LiW2O6 (space group P4_2/mnm) was studied in r2SCAN meta-GGA, where its bulk modulus B equals 130 GPa.